Computed values

| Crystal | Space group | Theory | Remark | Result |
|---|---|---|---|---|
| Ti3Cu4Ge2 | P-62m, #189 | r2SCAN | metallic, and in good metals electrons carry most of the heat | B/G 1.96; longitudinal sound velocity 5.98 km/s; shear wave velocity 3.30 km/s; v_m 3.68 km/s; Debye temperature (Θ_D) 454 K; κ_L,min 1.2 W m⁻¹ K⁻¹ |
| ScZn2In | Ama2, #40 | r2SCAN | - | free-carrier plasma energy without interband screening 4.72 eV; minimum unscreened plasma energy over polarizations 3.97 eV; lowest plasmon frequency 12.86 eV; −ε′/ε″ (633 nm) 0.13; solar absorptance at zero transmittance 39 %; VLT (10 nm film) 22 % |
| C8H24MnN2Se10Sn4 | I-4, #82 | r²SCAN+rVV10 | - | E_above_hull 66 meV per atom; E_coh per atom 3.77 eV atom⁻¹; mass per unit volume 3.29 g cm⁻³; DFT+SOC formation energy -0.261 eV atom⁻¹ |
| TiVCr | Amm2, #38 | r2SCAN | - | ω_p 1.92 eV; Fermi-surface rms average of v_F 1.25 ×10⁵ m/s; bulk resistivity × electron mean free path 19.1 ×10⁻¹⁶ Ω m²; min. plasma freq. 1.54 eV; largest principal plasma frequency 2.20 eV; resistivity × MFP along the best axis 15.5 ×10⁻¹⁶ Ω m² |